First-principles data

formula & space group & theory & result \\
\hline
Ti₃Mo₂In & P4/mmm & r2SCAN meta-GGA & colour CIELAB (L*) 78; colour CIELAB (a*) 1; colour CIELAB (b*) 0.00; colour CIELAB (C*) 1 \\
CrFeAl4 & P4/mmm & r2SCAN meta-GGA & plasma frequency 1.97 eV; rms Fermi velocity 4.45 ×10⁵ m/s; resistivity times mean free path 61.3 ×10⁻¹⁶ Ω m²; lowest plasma frequency 0.36 eV; highest plasma frequency 2.40 eV; resistivity times mean free path along best axis 41.7 ×10⁻¹⁶ Ω m² \\
Y₃Rh₂PtSn₃ & P6̄2m & r2SCAN meta-GGA & unscreened plasma energy of free electrons 3.59 eV; least unscreened plasma energy over polarisations 2.71 eV; lowest plasmon 14.15 eV; sunlight absorbed by an opaque piece 49 %; daylight through a 10 nm film 23 %; width of hyperbolic range 0.00 eV \\
V₂O₃F₃ & P1 & r2SCAN+U & computed band gap 1.49 eV \\
C₁₆H₂₀Cu₂MgN₂O₂₂ & P1̄ & r2SCAN+rVV10 & quadrupole coupling size (Cu) 60.7 MHz; highest NQR line (Cu) 31.0 MHz; field gradient Vzz (Mg) 0.58 ×10²¹ V/m²; field gradient's asymmetry (Mg) 0.60; quadrupole coupling size (Mg) 2.78 MHz; highest NQR line (Mg) 0.786 MHz \\
K4Ag3Cl10 & I4/mmm & r2SCAN+rVV10 & volume 26.2 Å³ per atom \\
Mn₂Fe₃Ga₃ & Pmmm & r2SCAN meta-GGA & net moment 1.69 μB per atom \\
KLiMnBr4 & P21/m & r2SCAN+U+rVV10 & electron mass (along b) 0.57 m_e; electron mass (at 21° from [10−1]) 0.59 m_e; electron mass (at 5° from [101]) 0.73 m_e \\
Rb2Y2PuS6 & C2/m & r2SCAN+rVV10 shifted to the HSE06 gap & refractive index at 589 nm (nearly perpendicular to the ab plane) 2.07; refractive index at 589 nm (at 32° from a) 2.31; refractive index at 589 nm (at 33° from b) 2.37 \\
Ca₂AgBi & P4/mmm & r2SCAN+rVV10 & interband ε2 (3 eV) 8.1; interband ε2 (5 eV) 5.5 \\
Yb₂CuGe₆ & Amm2 & r2SCAN meta-GGA & interband ε2 (3 eV) 15; interband ε2 (5 eV) 8.4 \\
SrRuPdAs₂ & I4̄m2 & r2SCAN meta-GGA & magnetisation 0.014 T; spin polarisation at Fermi level 14 % \\
C6H18N2O10Te2V2 & P21/c & r2SCAN + spin-orbit coupling & valence spin splitting 0.00 meV; valence spin splitting coefficient α 0.00 eV Å; conduction spin splitting 0.00 meV; conduction spin splitting coefficient α 0.00 eV Å \\
BiCo(PO₄)₂ & P3̄m1 & r2SCAN+U & electrons per atom (filled shells, P 3p) 1.0; band centre from the valence band top (filled shells, P 3p) -5.01 eV; electrons per atom (filled shells, O 2p) 5.0; band centre from the valence band top (filled shells, O 2p) -2.83 eV \\
NbCoNiB₂ & I4̄m2 & r2SCAN meta-GGA & volume 9.6 Å³ per atom \\
YAg₄ & I4/m & r2SCAN meta-GGA & absorption of a small sphere in water (400 to 700 nm) 20 μm²/μm³; absorption of a small sphere in water (700 to 1350 nm) 4.2 μm²/μm³ \\
CuCdNp₂O₈ & Cmmm & r2SCAN meta-GGA & distance to the next valence band of its spin 0.01 eV \\
MgPd9In2 & P4/mmm & r2SCAN meta-GGA & states at the Fermi level 0.87 per eV per atom \\
La₂CoGaSn & P4/mmm & r2SCAN meta-GGA & permittivity at 633 nm (ε1) 0.96; permittivity at 633 nm (ε2) 16 \\
Sc₂NiIn₈ & P4/mmm & r2SCAN meta-GGA & bulk modulus 72 GPa \\
BaHo₄Si₅O₁₇ & P2₁/m & r2SCAN meta-GGA & hole mass (at 7° from [10−1]) 10 m_e; hole mass (at 6° from [101]) 17 m_e; hole mass (along b) 20 m_e \\
CaCeI4 & P2/m & r2SCAN+rVV10 & nearest neighbours (Ca–I) 3.12 Å; nearest neighbours (Ce–I) 3.26 Å \\
Ca₂YPd₉ & P4/mmm & r2SCAN meta-GGA & energy of formation -0.64 eV per atom \\
Sr₂Pt₄ZnGe₃ & P4̄m2 & r2SCAN meta-GGA & colour CIELAB (L*) 78; colour CIELAB (a*) 0.00; colour CIELAB (b*) 6; colour CIELAB (C*) 6 \\
CaLa₃Co₈P₈ & P4/mmm & r2SCAN meta-GGA & electrons per atom (filled shells, La 5d) 2.2; electrons per atom (filled shells, La 4f) 0.2; band centre from the Fermi level (filled shells, La 4f) -1.88 eV; electrons per atom (filled shells, Co 3d) 8.0; band centre from the Fermi level (filled shells, Co 3d) -2.27 eV; electrons per atom (filled shells, P 3p) 3.7 \\
Ti₃Pd₄Sb₄ & Pm & HSE06 hybrid DFT & sizes of the largest moments within atomic spheres (Ti) 0.76 μB \\
PdAgSb₄ & P2₁/c & r2SCAN meta-GGA & mean Bader basin volume (Pd) 20.0 Å³; mean Bader basin volume (Ag) 20.5 Å³; mean Bader basin volume (Sb) 26.6 Å³ \\
AuS₂O₆F₂ & P1̄ & r2SCAN+rVV10 shifted to the HSE06 gap & refractive index at long wavelengths 1.70; electronic permittivity 2.88; refractive index at 589 nm 1.77; birefringence at long wavelengths 0.236; birefringence at 589 nm 0.369; onset of direct absorption at 1 per μm 2.66 eV \\
RbLiI₂Br₆ & P1 & r2SCAN+rVV10 & mean Bader basin volume (Rb) 28.2 Å³; mean Bader basin volume (Li) 4.2 Å³; mean Bader basin volume (I) 35.7 Å³; mean Bader basin volume (Br) 39.5 Å³ \\
Sr₆Mg₇ & R3̄m & r2SCAN meta-GGA & mean Bader charge (Sr) 0.89 e; mean Bader charge (Mg) -0.76 e \\
Sr₂PtCu & P2₁/m & r2SCAN meta-GGA & shear modulus 22.3 GPa; Young's modulus 56.8 GPa; Poisson ratio 0.27; density 6.65 g/cm³; hydrostatic bulk modulus 41.3 GPa; universal anisotropy index 0.27 \\
Sr₃SbAs & Pmmn & r2SCAN meta-GGA & r2SCAN gap without the coupling 1.20 eV \\